Q: What does vdW-DF2 give for Ba_Ca in CaY₃ (space group P6₃/mmc, No. 194) (sublattice concentration 1/6)?
A: The DOS within ~0.4 eV of E_F is 1.813 states/eV per atom.

Task: estimate the r2SCAN result for N substituting for Se (next to 2 Cu and 2 Ge) in orthorhombic Cu2GeSe3 (space group Imm2) (1 in 15).
Answer: DOS within ~0.4 eV of E_F 0.265 states/eV per atom